{"compound": "AlNbO4", "space_group": "Cmmm", "method": "HSE06+BSE", "binding energy of the first direct exciton [eV]": 0.546}
{"compound": "orthorhombic scandium vanadate", "space_group": "Cmcm, orthorhombic", "system": "keeping the AlVO4 lattice", "method": "HSE06+BSE", "binding energy of the first direct exciton [eV]": 0.716, "EX (lowest bright state) [eV]": 3.754, "refractive index at 589 nm including excitonic effects": 2.293}